First-principles data

Crystal, System, Functional, Remark, Result
Pca2_1 ZrO2 (001) slab in vacuum (4 cation layers), "polar axis [001], positive face: F⁻ added, negative face: O → F, 1 each per 27 Å²", HSE06 on r²SCAN+rVV10 geometries, "not checked against measurements; rough, as the bare film leaves this phase", "formation energy per surface charge pair from the bare film and HF, with H2O as byproduct (negative values are favorable) -1.292 eV"
free-standing (100) slab of tetragonal (P42/nmc) HfO2 with 8 cation layers, "1 oxygen per 37 Å² of each face exchanged for 2 chlorine apiece, indices for lattice parameters 3.6, 3.6 and 5.2 Å", r²SCAN on r²SCAN+rVV10 geometries, "not checked against measurements; it may have no barrier to the lower form; rough, as the bare film leaves this phase; only metastable", "total-energy change per oxygen atom of the bare film replaced by 2 Cl, with uptake of HCl and release of H2O (exothermic if negative) -1.792 eV"